- zinc selenide, initial structure: zinc blende: r2SCAN formation energy -0.85 eV per atom; vs experiment: formation enthalpy = -163 kJ/mol (298 K)
- rhombohedral SrAg3 (space group R-3m): r2SCAN lattice constant a 4.711 Å, lattice constant c 15.64 Å, density 6.814 g/cm³, mean distance to the nearest neighbour 2.884 Å, shortest distance from Ag to another atom 2.782 Å